Crystal & Symmetry & Case & Theory & Remark & Result & lab value \\
\hline
Na7(HPO4)2(PO4) & Pmn21 & - & hybrid DFT (HSE06) & - & calculated Eg 5.37 eV & - \\
Hg₂BaI₂ & P3̄m1, No. 164 & - & hybrid DFT (HSE06) & - & calculated Eg 1.31 eV & - \\
TiScN₂ & I4₁/amd, No. 141 & - & hybrid DFT (HSE06) & - & D_calc 4.93 g/cm³ & - \\
CuLaSi & P6̄m2, No. 187 & - & r2SCAN+rVV10 & - & D_calc 6.02 g/cm³; energy above the lowest-energy combination of other phases 12 meV per atom; cohesive energy of the solid 5.05 eV atom⁻¹; N(EF) 0.50 per eV per atom & - \\
Au₃Li & P6₃/mmc, No. 194 & - & DFT (r2SCAN) & - & D_calc 15.16 g/cm³; energy above the lowest-energy combination of other phases 5 meV per atom; cohesive energy of the solid 3.32 eV atom⁻¹; N(EF) 0.18 per eV per atom & - \\
ordered RbZnAs₀.₅P₀.₅ & P6̄m2, No. 187 & - & r2SCAN+rVV10 & - & formation energy -0.55 eV atom⁻¹ & - \\
Fe₄VMgSi₂ & P4/mmm, No. 123 & - & DFT-PBEsol & - & D_calc 6.73 g/cm³; N(EF) 0.71 per eV per atom & - \\
CaCl₂ & Pa3̄, No. 205 & - & r2SCAN+rVV10 & - & D_calc 2.41 g/cm³; energy above the lowest-energy combination of other phases 19 meV per atom; cohesive energy of the solid 4.40 eV atom⁻¹ & CaCl2 (Pnnm): density 2.2 g/cm³ (given as relative density), cohesive energy 1217.4 kJ/mol (298.15 K, enthalpy of atomisation at 298 K) \\
Sn3O4 & Aea2 & - & hybrid DFT (HSE06) & - & calculated lowest direct bandgap 2.32 eV & - \\
BiCdBaF & P4/nmm, No. 129 & - & DFT (r2SCAN) & - & net magnetization 0.00 μB per atom & - \\
InMg₃S₄ & P4/mmm, No. 123 & - & r2SCAN+rVV10 & - & volume per atom 18.8 A^3/atom & - \\
Sm₂ONCl & P3m1, No. 156 & temperature: 300 & DFT (r2SCAN) & - & κL along the highest-κ direction at 300 K (r2SCAN, BTE) 9.29 W/m-K; mean κ_lat at 300 K with no phonon–isotope scattering (r2SCAN phonon BTE) 7.17 W/m-K; τ_4ph⁻¹/τ_tot⁻¹ for heat-carrying modes (r2SCAN-BTE, T = 300 K) 10 %; phonon MFP at 50% of cumulative κL at 300 K from the Boltzmann transport equation with r2SCAN 25.3 nm & - \\
RbTe4 & P21/c & - & r2SCAN+rVV10 & - & low-frequency dielectric constant 24.2 & - \\
Pb₃Sb₂ & R3̄m, No. 166 & - & r2SCAN+rVV10 & - & net magnetization 0.00 μB per atom & - \\
ZnC₂ & P3̄m1, No. 164 & wavelength: 633, thickness: 10 & DFT (r2SCAN) & - & C* 17; solar-weighted absorptance of a planar surface 50 %; visible light transmission (VLT) at 10 nm film thickness 50 %; hyperbolic bandwidth 1.11 eV; reflectance contrast between polarisations at 633 nm 9 points & - \\
Na2Sb(AsF6)F6 & P-3 & - & a symmetry test for piezoelectricity & - & absolute value of the piezoelectric charge constant d33 along the c axis 0.0 pC/N; maximum electromechanical coupling coefficient k_t² 0.0 %; maximum longitudinal piezoelectric strain coefficient 0.0 pC/N; highest longitudinal piezoelectric stress constant 0.00 C m⁻²; maximum effective transverse piezoelectric coefficient e31,f 0.00 C m⁻²; largest g33 over all crystal orientations 0 mV m/N & - \\
HoBi2RhO6 & R3 & - & hybrid DFT (HSE06) & 4f levels left out & calculated lowest direct bandgap 2.90 eV & - \\
HgBa₂SbO₆ & R3̄, No. 148 & - & r2SCAN, for the best-conducting or the mean polarisation & - & lowest plasmon energy (best-conducting or mean polarization) 1.97 eV & - \\
infinite-layer CuSrO₂ & P4/mmm, No. 123 & - & DFT (r2SCAN) & - & net magnetization 0.00 μB per atom & - \\
ScSCl & Pmmn & - & hybrid DFT (HSE06) & - & calculated lowest direct bandgap 3.17 eV & - \\
SnHg₂Cl₆ & P1̄, No. 2 & - & DFT (r2SCAN) & - & volume per atom 26.8 A^3/atom & - \\
BiCl₃ & Cmcm, No. 63 & - & DFT (r2SCAN) & - & CBM effective mass 0.57 m_0 & - \\
Al₂Cu₄Pt & R3̄m, No. 166 & - & DFT (r2SCAN) & - & solar-weighted absorptance of a planar surface 25 %; quasi-static Q_LSPR (−ε1/ε2) at 800 nm 3.83; reflectance at 800 nm 90 %; visible light transmission (VLT) at 10 nm film thickness 55 %; reflectance contrast between polarisations at 800 nm 5 points; intermediate-to-maximum principal plasma frequency ratio 1 & - \\
Sb₂As₂Se₅I₂ & C2, No. 5 & - & r2SCAN+rVV10 & - & formation energy -0.19 eV atom⁻¹ & - \\